DFT results

1. spinel MnSc$_2$S$_4$, neutral v$_\text{S}$ defect, 28-atom cell, from the pure elements: MS0 (remark: not the ground state; doubtful: it includes the strain energy of another functional's geometry) energy of formation 5.26 eV
2. ScLiNa$_2$Cl$_6$ (R3), neutral v$_\text{Cl}$ defect (site 2 of 2), 40-atom cell, from the pure elements: PBEsol energy of formation 4.12 eV
3. La3Ag2Al7 (R-3m), neutral Al vacancy (6-fold site), 48-atom cell, from the pure elements: PET-OMAD-S (machine-learned potential) energy of formation 1.18 eV
4. Al$_2$NP (Pmn2$_1$), neutral P$_\text{Al}$ defect (4-fold site), 32-atom cell, from the pure elements: PBEsol energy of formation 1.77 eV
5. ZnMg$_3$O$_4$ (C2/c), neutral Zn$_\text{Mg}$ defect (site 2 of 2), 32-atom cell, from the pure elements: HSE06 (remark: doubtful: it includes the strain energy of another functional's geometry) energy of formation 2.77 eV
6. Rb4KI5 (Immm), neutral I vacancy (site 3 of 3), 30-atom cell, from the pure elements: r2SCAN+D4 (remark: doubtful: it includes the strain energy of another functional's geometry) energy of formation 4.15 eV
7. Tl2Au4S3 (Pmmn), neutral Tl vacancy, 36-atom cell, from the pure elements: MACE-MPA-0 (machine-learned potential) energy of formation 1.05 eV
8. ZnSnBaSb$_2$ (Cc), neutral v$_\text{Ba}$ defect, 30-atom cell, from the pure elements: PBEsol energy of formation 2.91 eV
9. Zn$_2$Cd$_2$Se$_3$Te (Pm), neutral Te$_\text{Zn}$ defect (site 2 of 4), 32-atom cell, from the pure elements: vdW-DF-C09 (remark: doubtful: it includes the strain energy of another functional's geometry) energy of formation 2.82 eV
10. MoBaSbO$_6$ (P312), neutral O$_\text{i}$ defect, 27-atom cell, from the pure elements: SCAN+rVV10 (remark: doubtful: it includes the strain energy of another functional's geometry) energy of formation -0.95 eV
11. CaMgGe (P31m), neutral Ge vacancy (next to 3 Ca and 6 Mg), 27-atom cell, from the pure elements: r2SCAN energy of formation 2.94 eV
12. Cd$_3$MgSe$_2$Te$_2$ (P3m1), neutral v$_\text{Te}$ defect (site 3 of 4), 48-atom cell, from the pure elements: r2SCAN energy of formation 3.83 eV
13. MoNb$_4$S$_{10}$ (R3m), neutral v$_\text{Nb}$ defect (site 3 of 4), 45-atom cell, from the pure elements: PET-OMAD-S (machine-learned potential) (remark: doubtful: it includes the strain energy of another functional's geometry) energy of formation 5.43 eV
14. In$_6$P$_2$As$_3$Sb (C2), neutral v$_\text{As}$ defect (site 2 of 3), 36-atom cell, from the pure elements: LDA (remark: doubtful: it includes the strain energy of another functional's geometry) energy of formation 2.61 eV
15. Zr4InC2Se (P-6m2), neutral In vacancy, 32-atom cell, from the pure elements: r2SCAN+SOC energy of formation 2.85 eV
16. AlCoFe (P3m1), neutral Al$_\text{Co}$ defect (14-fold site), 36-atom cell, from the pure elements: LDA (remark: doubtful: it includes the strain energy of another functional's geometry) energy of formation 0.14 eV